Task: estimate the r2SCAN result for chalcopyrite CuBS2 (+1% equibiaxial strain in (110)).
Answer: atomic volume 14 Å3/atom